DFT results

Within DFT-r2SCAN, TaV5W4 (P4/mmm) is found to have a colour CIELAB (L*) of 79, a colour CIELAB (a*) of 0.00, a colour CIELAB (b*) of 0.00 and a colour CIELAB (C*) of 0.00.

Fe5O2F8 (P2_1) was studied in r²SCAN+U, where its formation energy equals -2.33 eV per atom.